Computed values

LAK on r2SCAN geometries run on InGaZnO4 (amorphous), Ga atom (neighbours O at 1.80, 1.87, 1.87 and 1.90 Å; nearest metal In at 3.03 Å; 4.41 Å from the defect) at an O vacancy (charge +1; the missing O was bonded to 2 Ga and 1 Zn; nearest metals Ga at 1.1 Å, Zn at 2.1 Å, Ga at 2.8 Å, Ga at 3.0 Å and Ga at 3.2 Å) (remark: a learned potential made the glass; this form is never the stable one in HSE06) finished: atomic s spin population ρs in the PAW sphere = 0.003 electrons, atomic p spin population (PAW sphere) = 0.003 electrons, nd↑ − nd↓ in the atom's PAW sphere = 0.001 electrons
r2SCAN run on amorphous indium gallium zinc oxide with an atomic ratio of In:Ga:Zn = 2:1:1, O atom (neighbours Zn at 1.90 Å (which has 3 O), In at 2.10 Å (4 O), Ga at 2.16 Å (4 O), In at 2.37 Å (6 O); 2.61 Å from the defect) at an O vacancy (charge +1; the missing O was bonded to 1 In, 1 Ga and 1 Zn; nearest metals Ga at 1.8 Å, In at 2.3 Å, Zn at 2.6 Å, Ga at 3.4 Å and Zn at 3.5 Å) (remark: a learned potential made the glass; it may ionize in a larger cell; this form is never the stable one in HSE06) finished: atomic s spin population ρs in the PAW sphere = 0.013 electrons, atomic p spin population (PAW sphere) = 0.079 electrons
LAK on r2SCAN geometries run on Ga2O3 (amorphous), Ga atom (neighbours O at 1.80, 1.82, 1.85 and 1.92 Å; nearest metal Ga at 2.93 Å; 2.25 Å from the defect) at an O vacancy holding one H (charge 0; as H on metal; the missing O was bonded to 3 Ga; nearest metals Ga at 1.1 Å, Ga at 1.8 Å, Ga at 3.0 Å, Ga at 3.5 Å and Ga at 3.7 Å) (remark: a learned potential made the glass; this form is never the stable one in HSE06) finished: atomic s spin population ρs in the PAW sphere = -0.001 electrons, atomic p spin population (PAW sphere) = -0.001 electrons, nd↑ − nd↓ in the atom's PAW sphere = 0.002 electrons
r2SCAN run on amorphous oxide of Ga and Zn in the atomic ratio 1:1, O atom (neighbours Ga at 1.82 Å (which has 3 O), Ga at 1.88 Å (4 O), Zn at 2.04 Å (4 O); 3.07 Å from the defect) at an O vacancy (charge +1; the missing O was bonded to 2 Ga and 1 Zn; nearest metals Ga at 1.9 Å, Zn at 2.2 Å, Ga at 2.9 Å, Ga at 3.0 Å and Ga at 3.6 Å) (remark: a learned potential made the glass; this form is never the stable one in HSE06) finished: atomic s spin population ρs in the PAW sphere = 0.005 electrons, atomic p spin population (PAW sphere) = 0.080 electrons